DFT results

Task: estimate the DFT-r2SCAN result for the (Ga(As) + Be(Ga)) complex in zinc-blende GaAs (charge state +1) (remark: such values missed their lab check, which had only other elements; the ground state's spin is unsure; one k-point can split like atoms by about 0.3 eV).
Answer: initial-state Ga 2p core-level binding energy shift relative to the pristine crystal for an atom 1.4 Å from the defect center 0.79 eV, Ga 2p ΔBE (initial state, defective minus perfect crystal, 2-atom average at 3.3 Å from the defect center) -0.11 eV, initial-state Ga 2p core-level binding energy shift relative to the pristine crystal for an atom 3.9 Å from the defect center 0.87 eV, Ga 2p ΔBE (initial state, defective minus perfect crystal, 2-atom average at 4.3 Å from the defect center) 0.23 eV, initial-state Ga 2p core-level binding energy shift relative to the pristine crystal for an atom 4.6 Å from the defect center 0.30 eV and Ga 2p ΔBE (initial state, defective minus perfect crystal, 2-atom average at 4.8 Å from the defect center) 0.20 eV